Computed values

According to PBEsol+DMFT, a neutral Mn vacancy in Rb2MnCl5Br in I4mm (36-atom cell) has a maximum dynamically screened moment of a d shell in the paramagnetic state of 3.295 μ_B and a largest instantaneous d-shell moment m_inst of 3.502 μ_B.

According to PBEsol+DMFT, BaFe2Se4 in I4/m (remark: not the ground state) has a maximum dynamically screened moment of a d shell in the paramagnetic state of 1.187 μ_B, a largest instantaneous d-shell moment m_inst of 2.129 μ_B and a quasiparticle mass renormalization of 2.485.

At the PBEsol+DMFT level, Ge replacing O (Ge(O)) (site 3 of 4) in orthorhombic niobium vanadium oxide NbVO5 in Pnma, #62 (1 in 20) shows a maximum dynamically screened moment of a d shell in the paramagnetic state of 1.901 μ_B and a largest instantaneous d-shell moment m_inst of 2.163 μ_B.

According to PBEsol+DMFT, Bi replacing Pt (Bi(Pt)) in MgAgAs-type GePtTi (25% Bi) has a maximum dynamically screened moment of a d shell in the paramagnetic state of 0.418 μ_B and a largest instantaneous d-shell moment m_inst of 1.625 μ_B.

According to PBEsol+DMFT, Si replacing Al (Si(Al)) in tetragonal intermetallic Fe7Al in I4/mmm, #139 (1 in 4) has a maximum dynamically screened moment of a d shell in the paramagnetic state of 2.205 μ_B and a largest instantaneous d-shell moment m_inst of 2.531 μ_B.

According to PBEsol+DMFT, a (0001)-oriented film of intermetallic CrPd3Cu3 (about 11 Å thick (on the ordered crystal's own axes)) (remark: not the ground state) has a maximum dynamically screened moment of a d shell in the paramagnetic state of 4.417 μ_B and a largest instantaneous d-shell moment m_inst of 4.489 μ_B.

At the PBEsol+DMFT level, Cu substituting for Ni in NiP2 in Pnnm (1 in 8) shows a maximum dynamically screened moment of a d shell in the paramagnetic state of 0.060 μ_B and a largest instantaneous d-shell moment m_inst of 1.041 μ_B.

According to PBEsol+DMFT, Bi replacing Pb (Bi(Pb)) in tetragonal lead iron niobium oxide Pb2FeNbO6 in I4/mmm, #139 (1 in 6) (remark: not the ground state) has a maximum dynamically screened moment of a d shell in the paramagnetic state of 4.704 μ_B and a largest instantaneous d-shell moment m_inst of 4.732 μ_B.

According to PBEsol+DMFT, the orthorhombic scandium vanadium antimonide ScVSb(100) surface in Pnma, #62 (10.7 Å film) has a maximum dynamically screened moment of a d shell in the paramagnetic state of 3.601 μ_B and a largest instantaneous d-shell moment m_inst of 3.747 μ_B.

At the PBEsol+DMFT level, cubic intermetallic MnRh2Al in Fm-3m, #225 shows a maximum dynamically screened moment of a d shell in the paramagnetic state of 3.880 μ_B and a largest instantaneous d-shell moment m_inst of 4.000 μ_B.

According to PBEsol+DMFT, the hexagonal intermetallic Ti2Ta(10-11) surface in P6/mmm, #191 (4.5 Å film) (remark: doubtful: the cells may differ in a second way, such as a distortion that only some of them made, so their differences needn't come from the stated change) has a maximum dynamically screened moment of a d shell in the paramagnetic state of 0.338 μ_B.

At the PBEsol+DMFT level, hexagonal tantalum tungsten vanadium sulfide Ta2WVS8 in P-6m2, #187 shows a maximum dynamically screened moment of a d shell in the paramagnetic state of 0.563 μ_B and a largest instantaneous d-shell moment m_inst of 1.841 μ_B.

At the PBEsol+DMFT level, the dittmarite-type H2KMnO5P(100) surface (8.5 Å film) (remark: not the ground state) shows a maximum dynamically screened moment of a d shell in the paramagnetic state of 4.863 μ_B and a largest instantaneous d-shell moment m_inst of 4.876 μ_B.

At the PBEsol+DMFT level, tetragonal intermetallic RuCo2Cu in P4/mmm, #123 shows a maximum dynamically screened moment of a d shell in the paramagnetic state of 1.100 μ_B and a largest instantaneous d-shell moment m_inst of 1.732 μ_B.

According to PBEsol+DMFT, full-Heusler Co2MnSi has a maximum dynamically screened moment of a d shell in the paramagnetic state of 3.304 μ_B and a largest instantaneous d-shell moment m_inst of 3.503 μ_B.

At the PBEsol+DMFT level, orthorhombic intermetallic Ru3Ga2Al in Cmmm, #65 shows a maximum dynamically screened moment of a d shell in the paramagnetic state of 0.149 μ_B, a largest instantaneous d-shell moment m_inst of 1.454 μ_B and a quasiparticle mass renormalization of 1.221.